DFT results

- ErNi2ScO5 in P-1: DFT-HSE06 (remark: 4f moments left out) magnetic moment 0.00 μB per atom
- PdAu2 in Immm: DFT-r2SCAN magnetic moment 0.00 μB per atom
- FeNb2O7 in P-1: r2SCAN+U+rVV10 magnetic moment 0.00 μB per atom
- LiMnSb in P4/nmm: r2SCAN+rVV10 magnetic moment 0.00 μB per atom
- MgCoAlGeO6 in R-3: DFT-r2SCAN magnetic moment 0.00 μB per atom
- MnCo2P in Fm-3m: DFT-r2SCAN magnetic moment 1.50 μB per atom
- NbZn in P4/mmm: DFT-r2SCAN magnetic moment 0.00 μB per atom
- FeRe2N3 in P4/mmm: DFT-r2SCAN magnetic moment 0.00 μB per atom